DFT results

1. amorphous TiO2 surface bearing 4.1 OH groups per nm², reaction [C4H10O3P]H* + Hf(NMe2)4 → [C4H10O3P]Hf(NMe2)3* + HNMe2 (Hf(NMe2)4 = tetrakis(dimethylamido)hafnium) at a full inhibitor layer of butylphosphonic acid (bound by BuPO3H2 + OH* → PC4H10O3* + H2O; 3.4 per nm²), 1.46 nm² cell, gas at 10 Pa: transition-state theory on HSE06-D3(BJ)//r²SCAN+rVV10 (remark: not checked against measurements; from a constrained structure, not a true saddle; one patch of a glass that a learned potential made; the separated products may be too high; with estimated vibrations) log10(r_net / s⁻¹) per site at 150 °C, competing reactions neglected 4.1, log10(r_net / s⁻¹) per site at 250 °C, competing reactions neglected 3.6, log10(r_net / s⁻¹) per site at 350 °C, competing reactions neglected 2.1
2. bare Ru(0001), reaction HfCp(NMe2)3 → Hf(C5H5)(NMe2)2* + NMe2* (HfCp(NMe2)3 = (cyclopentadienyl)tris(dimethylamido)hafnium) at a full inhibitor layer of butylphosphonic acid (bound by BuPO3H2 → PC4H10O3* + ½ H2; 5.7 per nm²), less one molecule per cell,, 1.57 nm² cell, gas at 10 Pa: transition-state theory on optB88-vdW//r²SCAN+rVV10 (remark: not checked against measurements; a surface atom is drawn up, over an unknown barrier; from a constrained structure, not a true saddle; its electronic state is in doubt; the final products' energy is unknown; the reference layer relaxed to a lower form; with estimated vibrations) log10(r_net / s⁻¹) per site at 150 °C, competing reactions neglected -85.3, log10(r_net / s⁻¹) per site at 250 °C, competing reactions neglected -70.3, log10(r_net / s⁻¹) per site at 350 °C, competing reactions neglected -60.1
3. methylated amorphous SiO2 (a model of SiOCH), with 2.8 Si-CH3 and 1.4 OH per nm², reaction [C4H12NSi]* + Ru(PhEt)(Et-chd) → [C4H12NSi]Ru(PhEt)* + Et-chd (Ru(PhEt)(Et-chd) = (1-ethyl-1,4-cyclohexadiene)(ethylbenzene)ruthenium) at a full inhibitor layer of bis(dimethylamino)dimethylsilane (bound by SiMe2(NMe2)2 + H* → SiC4H12N* + C2H7N; 0.7 per nm²), 1.45 nm² cell, gas at 10 Pa: transition-state theory on rev-vdW-DF2//r²SCAN+rVV10 (remark: not checked against measurements; from a constrained structure, not a true saddle; one patch of a glass that a learned potential made; other bonds change too; the slab may have a lower form; with estimated vibrations) log10(r_net / s⁻¹) per site at 150 °C, competing reactions neglected -29.8, log10(r_net / s⁻¹) per site at 250 °C, competing reactions neglected -24.6, log10(r_net / s⁻¹) per site at 350 °C, competing reactions neglected -21.1
4. amorphous HfO2 surface bearing 6.7 OH groups per nm², reaction C3H9OSi* + H* → C3H10OSi at a full inhibitor layer of (diethylamino)trimethylsilane (bound by SiMe3(NEt2) + H* → SiC3H9* + C4H11N; 2.5 per nm²), 1.19 nm² cell: transition-state theory on HSE06-D3(BJ)//r²SCAN+rVV10 (remark: r2SCAN+rVV10 missed its lab check on layers' densities and losses; one patch of a glass that a learned potential made; the loss may only thin the layer) log10(r_net / s⁻¹) per site at 150 °C, competing reactions neglected -4.7, log10(r_net / s⁻¹) per site at 250 °C, competing reactions neglected -0.1, log10(r_net / s⁻¹) per site at 350 °C, competing reactions neglected 3.0, log10(r_net / s⁻¹) per site at 450 °C, competing reactions neglected 5.0
5. amorphous Al2O3 with 7.2 OH per nm², reaction [C5H7O2]* + HfCl4 → Cl* + [C5H7O2]HfCl3* at a full inhibitor layer of acetylacetone (enol) (bound by Hacac + OH* → C5H7O2* + H2O; 3.6 per nm²), 1.11 nm² cell, gas at 10 Pa: transition-state theory on optB88-vdW//r²SCAN+rVV10 (remark: not checked against measurements; a product has no bond to the surface, and might desorb; an unconfirmed saddle; one patch of a glass that a learned potential made; the slab has a lower form; with estimated vibrations) log10(r_net / s⁻¹) per site at 150 °C, competing reactions neglected -3.7, log10(r_net / s⁻¹) per site at 250 °C, competing reactions neglected -0.5, log10(r_net / s⁻¹) per site at 350 °C, competing reactions neglected 1.3
6. bare molybdenum(110), reaction Ru(tmm)(CO)3 → Ru(tmm)(CO)3* (between the inhibitors; Ru(tmm)(CO)3 = tricarbonyl(trimethylenemethane)ruthenium) at a full inhibitor layer of (dimethylamino)trimethylsilane (bound by SiMe3(NMe2) → SiC5H14N* + ½ H2; 2.0 per nm²), 1.54 nm² cell, gas at 10 Pa: transition-state theory on optB88-vdW//r²SCAN+rVV10 (remark: not checked against measurements; from a constrained structure, not a true saddle; its electronic state is in doubt; the inhibitors move aside, over an unknown barrier; the top may be a constrained point on the way into the layer; with estimated vibrations) log10(r_net / s⁻¹) per site at 150 °C, competing reactions neglected -4.1, log10(r_net / s⁻¹) per site at 250 °C, competing reactions neglected -3.7, log10(r_net / s⁻¹) per site at 350 °C, competing reactions neglected -3.4
7. a-Si3N4 surface bearing 4.3 NH2 groups and 4.3 NH groups per nm², reaction Ru(tmm)(CO)3 → Ru(tmm)(CO)2* + CO (Ru(tmm)(CO)3 = tricarbonyl(trimethylenemethane)ruthenium) at a full inhibitor layer of benzoic acid (bound by PhCOOH + NH2* → C7H5O2* + NH3; 4.3 per nm²), 1.16 nm² cell, gas at 10 Pa: transition-state theory on r²SCAN+rVV10 (remark: not checked against measurements; from a constrained structure, not a true saddle; its edge-sharing tetrahedra may be unusually reactive; one patch of a glass that a learned potential made; the final products' energy is unknown; the slab has a lower form; with estimated vibrations) log10(r_net / s⁻¹) per site at 150 °C, competing reactions neglected -55.4, log10(r_net / s⁻¹) per site at 250 °C, competing reactions neglected -44.8, log10(r_net / s⁻¹) per site at 350 °C, competing reactions neglected -37.6
8. a-Si2N2O surface with 1.7 NH2 nm⁻², 3.4 OH nm⁻² and 3.4 NH nm⁻², reaction N-H* + SiH4 → N-SiH3* + H2, 1.18 nm² cell, gas at 10 Pa: transition-state theory on ωB97M-V//r²SCAN+rVV10 (remark: r2SCAN+rVV10 missed its lab check on sticking probabilities; its edge-sharing tetrahedra may be unusually reactive; one patch of a glass that a learned potential made; the slab has a lower form; with estimated vibrations) log10(r_net / s⁻¹) per site at 150 °C, competing reactions neglected -14.8, log10(r_net / s⁻¹) per site at 250 °C, competing reactions neglected -11.8, log10(r_net / s⁻¹) per site at 350 °C, competing reactions neglected -9.8, log10(r_net / s⁻¹) per site at 450 °C, competing reactions neglected -8.3
9. clean (100)-oriented TiN surface, reaction Ru(tmm)(CO)3 → Ru(tmm)(CO)2* + CO* (Ru(tmm)(CO)3 = tricarbonyl(trimethylenemethane)ruthenium) at a full inhibitor layer of benzotriazole (bound by benzotriazole → C6H4N3* + ½ H2; 5.0 per nm²), less one molecule per cell,, 1.78 nm² cell, gas at 10 Pa: transition-state theory on optB88-vdW//r²SCAN+rVV10 (remark: not checked against measurements; a higher saddle may lie on the way; from a constrained structure, not a true saddle; the product can fall back, so it assumes a further step that takes 1 s; with estimated vibrations) log10(r_net / s⁻¹) per site at 150 °C, competing reactions neglected -33.3, log10(r_net / s⁻¹) per site at 250 °C, competing reactions neglected -27.8, log10(r_net / s⁻¹) per site at 350 °C, competing reactions neglected -25.4
10. amorphous InGaZnO4 surface bearing 6.9 OH groups per nm², reaction aniline → NHPh* + H* (by N-H scission), 1.16 nm² cell, gas at 10 Pa: transition-state theory on r²SCAN+rVV10 (remark: this method missed its lab check on sticking probabilities; one patch of a glass that a learned potential made; the product can fall back, so it assumes a further step that takes 1 s; the slab has a lower form; with estimated vibrations) log10(r_net / s⁻¹) per site at 150 °C, competing reactions neglected 0.7, log10(r_net / s⁻¹) per site at 250 °C, competing reactions neglected -2.0, log10(r_net / s⁻¹) per site at 350 °C, competing reactions neglected -3.9, log10(r_net / s⁻¹) per site at 450 °C, competing reactions neglected -5.3
11. bare copper(111), reaction Hf(NEtMe)4 → Hf(NEtMe)3* + NEtMe* (Hf(NEtMe)4 = tetrakis(ethylmethylamido)hafnium) at a full inhibitor layer of 3-hexyne (bound by hexyne → C6H9* + ½ H2; 2.7 per nm²), less one molecule per cell,, 1.48 nm² cell, gas at 10 Pa: transition-state theory on optB88-vdW//r²SCAN+rVV10 (remark: not checked against measurements; the inhibitors move aside, over an unknown barrier; the product can fall back, so it assumes a further step that takes 1 s; with estimated vibrations) log10(r_net / s⁻¹) per site at 150 °C, competing reactions neglected -19.1, log10(r_net / s⁻¹) per site at 250 °C, competing reactions neglected -18.7, log10(r_net / s⁻¹) per site at 350 °C, competing reactions neglected -18.3
12. bare tungsten(110), reaction Mo(CO)6 → Mo(CO)5* + CO* at a full inhibitor layer of benzotriazole (bound by benzotriazole → C6H5N3*; 2.0 per nm²), 1.48 nm² cell, gas at 10 Pa: transition-state theory on r²SCAN+rVV10 (remark: not checked against measurements; from a constrained structure, not a true saddle; the product can fall back, so it assumes a further step that takes 1 s; with estimated vibrations) log10(r_net / s⁻¹) per site at 150 °C, competing reactions neglected 4.2, log10(r_net / s⁻¹) per site at 250 °C, competing reactions neglected 3.3, log10(r_net / s⁻¹) per site at 350 °C, competing reactions neglected 0.4
13. Cu2O(100) with 5.6 bridging OH per nm² (a model of copper's native oxide), reaction O-H* + Ru(tmm)(CO)3 → O-Ru(CO)3(tmm·H)* (Ru(tmm)(CO)3 = tricarbonyl(trimethylenemethane)ruthenium) at a full inhibitor layer of bis(dimethylamino)dimethylsilane (bound by SiMe2(NMe2)2 + H* → SiC4H12N* + C2H7N; 1.4 per nm²), less one molecule per cell,, 1.43 nm² cell, gas at 10 Pa: transition-state theory on HSE06-D3(BJ)//r²SCAN+rVV10 (remark: not checked against measurements; the product can fall back, so it assumes a further step that takes 1 s; with estimated vibrations) log10(r_net / s⁻¹) per site at 150 °C, competing reactions neglected -10.7, log10(r_net / s⁻¹) per site at 250 °C, competing reactions neglected -11.3, log10(r_net / s⁻¹) per site at 350 °C, competing reactions neglected -11.7
14. hydroxylated m-ZrO2(-111), bridging OH coverage 4.5 nm⁻², reaction C4H12NSi* + H2 → C4H13NSi + H* at a full inhibitor layer of bis(dimethylamino)dimethylsilane (bound by SiMe2(NMe2)2 + H* → SiC4H12N* + C2H7N; 2.3 per nm²), 1.33 nm² cell, gas at 10 Pa: transition-state theory on rev-vdW-DF2//r²SCAN+rVV10 (remark: r2SCAN+rVV10 missed its lab check on layers' densities and losses; a higher saddle may lie on the way) log10(r_net / s⁻¹) per site at 150 °C, competing reactions neglected -19.4, log10(r_net / s⁻¹) per site at 250 °C, competing reactions neglected -15.3, log10(r_net / s⁻¹) per site at 350 °C, competing reactions neglected -12.5, log10(r_net / s⁻¹) per site at 450 °C, competing reactions neglected -10.5
15. wurtzite-type CoO(0001) surface with a bridging OH coverage of 5.7 nm⁻² (model of the native oxide of Co), reaction HfCl4 → HfCl3* + Cl*, 1.40 nm² cell, gas at 10 Pa: transition-state theory on r²SCAN+rVV10 (remark: this method missed its lab check on sticking probabilities; includes a rearrangement of the surface) log10(r_net / s⁻¹) per site at 150 °C, competing reactions neglected 4.2, log10(r_net / s⁻¹) per site at 250 °C, competing reactions neglected 4.1, log10(r_net / s⁻¹) per site at 350 °C, competing reactions neglected 4.0, log10(r_net / s⁻¹) per site at 450 °C, competing reactions neglected 3.8